Simulation summary

Li5CrI8 (Cmmm) | r²SCAN+U+rVV10 | Cr–I nearest-neighbor distance: 2.77 angstrom | Li–I nearest-neighbor distance: 2.88 angstrom
Sr2ScIr4Ge3 (P-4m2) | r²SCAN | Ir–Ge nearest-neighbor distance: 2.49 angstrom | Sc–Ir nearest-neighbor distance: 2.62 angstrom | Sr–Ge nearest-neighbor distance: 3.24 angstrom
Na3V3O8 (C2/m) | r²SCAN+U | V–O nearest-neighbor distance: 1.65 angstrom | Na–O nearest-neighbor distance: 2.24 angstrom
CoPdSb6 (C2/m) | r²SCAN+rVV10 | Co–Sb nearest-neighbor distance: 2.52 angstrom | Pd–Sb nearest-neighbor distance: 2.64 angstrom
C17H13NO2 (P21) | r²SCAN+rVV10 | C–H nearest-neighbor distance: 1.08 angstrom | C–O nearest-neighbor distance: 1.23 angstrom | C–N nearest-neighbor distance: 1.29 angstrom | nearest-neighbour C–C distance: 1.38 angstrom
BaAsF5 (P-1) | r²SCAN | As–F nearest-neighbor distance: 1.78 angstrom | Ba–F nearest-neighbor distance: 2.61 angstrom
PmPo (Fm-3m) | r²SCAN+rVV10 | Pm–Po nearest-neighbor distance: 3.22 angstrom
MoNi6Pd (P4/mmm) | r²SCAN | Mo–Ni nearest-neighbor distance: 2.50 angstrom | nearest-neighbour Ni–Ni distance: 2.50 angstrom | Ni–Pd nearest-neighbor distance: 2.54 angstrom
Tl2HgCl2 (Cmcm) | r²SCAN+rVV10 | Tl–Cl nearest-neighbor distance: 3.07 angstrom | nearest-neighbour Hg–Hg distance: 3.16 angstrom
PtAu2Sn2Sb2 (C2/m) | r²SCAN | Pt–Sb nearest-neighbor distance: 2.71 angstrom | Au–Sb nearest-neighbor distance: 2.73 angstrom | Pt–Sn nearest-neighbor distance: 2.76 angstrom
CeAm4N5 (R-3m) | r²SCAN | Ce–N nearest-neighbor distance: 2.46 angstrom | Am–N nearest-neighbor distance: 2.47 angstrom
KSrCdBr5 (C2/c) | r²SCAN+rVV10 | Cd–Br nearest-neighbor distance: 2.59 angstrom | Sr–Br nearest-neighbor distance: 2.93 angstrom | K–Br nearest-neighbor distance: 3.21 angstrom
TiAu4Zn5 (P4/mmm) | r²SCAN | Au–Zn nearest-neighbor distance: 2.71 angstrom | Ti–Zn nearest-neighbor distance: 2.78 angstrom
CaBi3O7 (Pnma) | r²SCAN | Bi–O nearest-neighbor distance: 2.01 angstrom | Ca–O nearest-neighbor distance: 2.33 angstrom
CoGaGe (P4/nmm) | r²SCAN | Co–Ge nearest-neighbor distance: 2.44 angstrom | Ga–Ge nearest-neighbor distance: 2.49 angstrom
CaPd3Bi3 (C2/m) | r²SCAN | Pd–Bi nearest-neighbor distance: 2.78 angstrom | Ca–Pd nearest-neighbor distance: 2.83 angstrom